Relaxed structures from a DFT study of the reaction Si2Cl6* → 2 SiCl3* on Co/Si-terminated CoSi(100) precovered with 2.6 CH2CHCH2 per nm²

They can include metastable forms and reference structures, such as a clean host or a free molecule. Learned potentials proposed many of the starting structures, and made any amorphous part.

A slab (C9Co48H15Si48), relaxed in rev-vdW-DF2 with the first 48 atoms held:
120
Lattice="12.4992 0 0 -3.1248 9.3744 0 0 0 25" pbc="T T F"
Co 0 2.219 6
Co 6.25 2.219 6
Co 3.125 5.344 6
Co 9.374 5.344 6
Co 0 8.469 6
Co 6.25 8.469 6
Si 0.983 0 6.055
Si 7.232 0 6.055
Si 4.107 3.125 6.055
Si 10.357 3.125 6.055
Si 0.983 6.25 6.055
Si 7.232 6.25 6.055
Si 4.687 0.58 6.874
Si 10.937 0.58 6.874
Co 2.468 1.562 6.929
Co 8.718 1.562 6.929
Si 1.562 3.704 6.874
Si 7.812 3.704 6.874
Co -0.657 4.687 6.929
Co 5.593 4.687 6.929
Si -1.562 6.829 6.874
Si 4.687 6.829 6.874
Co 2.468 7.812 6.929
Co 8.718 7.812 6.929
Co 4.687 2.468 8.21
Co 10.937 2.468 8.21
Co 1.562 5.593 8.21
Co 7.812 5.593 8.21
Co -1.562 8.718 8.21
Co 4.687 8.718 8.21
Si 0.58 1.562 8.264
Si 6.829 1.562 8.264
Si 3.704 4.687 8.264
Si 9.954 4.687 8.264
Si 0.58 7.812 8.264
Si 6.829 7.812 8.264
Co 5.344 0 9.139
Co 11.594 0 9.139
Si 3.125 0.983 9.084
Si 9.374 0.983 9.084
Co 2.219 3.125 9.139
Co 8.469 3.125 9.139
Si 0 4.107 9.084
Si 6.25 4.107 9.084
Co -0.906 6.25 9.139
Co 5.344 6.25 9.139
Si 3.125 7.232 9.084
Si 9.374 7.232 9.084
Co 0.019 2.228 10.412
Co 6.275 2.219 10.418
Co 9.387 5.339 10.417
Co 3.139 5.359 10.42
Co 0.016 8.477 10.429
Co 6.256 8.477 10.421
Si 0.985 0.004 10.494
Si 4.111 3.133 10.465
Si 10.359 3.128 10.486
Si 7.229 6.24 10.494
Si 0.984 6.251 10.499
Si 4.106 9.37 10.509
Si 4.72 0.562 11.309
Si 10.955 0.565 11.288
Co 2.465 1.569 11.323
Co 8.732 1.554 11.34
Si 1.573 3.677 11.345
Si 7.825 3.669 11.332
Co 5.603 4.646 11.311
Co -0.655 4.655 11.329
Si -1.565 6.83 11.286
Si 4.692 6.829 11.288
Co 8.729 7.78 11.297
Co 2.476 7.793 11.397
Co 4.739 2.485 12.544
Co 11.006 2.472 12.582
Co 7.839 5.55 12.581
Co 1.565 5.55 12.578
Co 4.702 8.728 12.627
Co -1.511 8.76 12.616
Si 6.837 1.55 12.827
Si 9.965 4.638 12.827
Si 3.705 4.659 12.836
Si 0.615 7.777 12.839
Si 0.614 1.579 12.863
Si 6.868 7.791 12.88
Co 5.37 6.2 13.309
Si 3.24 0.921 13.411
Si 9.497 0.896 13.441
Co -0.953 6.242 13.357
Si 9.445 7.181 13.44
Co 8.478 9.321 13.381
Co 2.312 2.969 13.568
Co 8.516 2.984 13.573
Si 0.034 4.102 13.596
Si 6.277 4.071 13.585
Si 3.243 7.072 13.607
Co 2.198 9.335 13.561
C 1.391 2.93 15.501
C 2.678 3.49 15.535
C 7.97 3.711 15.468
C 0.14 3.768 15.494
C 6.474 3.886 15.495
C 2.839 7.239 15.491
C 2.814 8.736 15.486
C 4.775 0.14 15.579
C 8.617 2.472 15.607
H 8.559 4.623 15.607
H 3.781 9.223 15.642
H 2.787 4.568 15.667
H 1.855 6.805 15.722
H 1.269 1.873 15.755
H 0.705 9.025 15.843
H 4.858 1.181 15.899
H 8.031 1.594 15.894
H 9.661 2.45 15.928
H 3.52 2.896 15.892
H 5.956 2.986 15.857
H -0.74 3.224 15.866
H 0.255 4.705 16.059
H 6.149 4.76 16.08
H 3.609 6.813 16.152
